Formula; Case; Functional; Remark; C-C distance in the transition state (breaking bond) [Å]; Magnitude of the transition state's imaginary frequency (rigid slab) [cm-1]; Net Bader charge on the adsorbate in the transition state [e]; Zero-point correction to the forward barrier [eV]
the reaction CHC(C)C(CH3)CO* → CCC(CH3)CO* + CH* on Ru(10-15); -; rev-vdW-DF2; -; 1.80; 417; -1.53; -0.11
formation of CHCCHCHC* and adsorbed atomic carbon from CCHCHCCHC* on rhodium (111) precovered with N at an areal density of 4.0 at./nm²; surface cell area 1.01 nm²; rev-vdW-DF2; the layer rearranges into a higher form than its reference, and a lower one may exist; 2.22; 224; -0.61; -0.06